Computed values

r²SCAN+rVV10 predicts that a shorted FeCAP made of (001)-oriented Pca21 Hf0.5Zr0.5O2 and W(110) electrodes (8 cation planes thick, ordered alloy, bcc W strained to fit the film, abrupt single-domain model, polarization counted from cubic fluorite, at the interface that the polarization points away from) (remark: not checked against measurements) has an area-normalised count of contacts from film oxygen to electrode tungsten of 18.9 per nm², a minimum O(film)–W(electrode) interatomic distance d_min of 2.06 Å, an average O(film)–W(electrode) bond length of 2.17 Å, an area-normalised count of contacts from film zirconium to electrode tungsten of 13.9 per nm², a minimum Zr(film)–W(electrode) interatomic distance d_min of 2.94 Å and an average Zr(film)–W(electrode) bond length of 3.42 Å.